First-principles data

* Lu3InN4 (space group C2/c): PW91 (remark: doubtful: it includes the strain energy of another functional's geometry) heat of formation -1.38 eV/atom
* MnSiN2 (space group Pna21), +2.4% biaxial strain in the (001) plane: SevenNet-0 (machine-learned potential) strain energy 12.41 meV atom⁻¹, average in-plane normal stress (+ tensile, − compressive) 7.275 GPa
* TiSiO4 (space group Pmc21): r²SCAN (remark: doubtful) directional harmonic mean hole mass ⟨1/mh*⟩⁻¹ 1.661 m₀
* Ce2NiZrO6 (space group Fm-3m): r²SCAN (remark: doubtful: it includes the strain energy of another functional's geometry) heat of formation -2.99 eV/atom